We ran r²SCAN on Cs4Ni3RhO8 (space group Amm2) (remark: the magnetic order is undecided) and found that its highest magnetic moment on any atom is 1.22 μ_B, its spontaneous magnetization is 0.00 T and its energy gain of the FM state over the most stable alternative spin configuration is -0.5 meV per magnetic atom.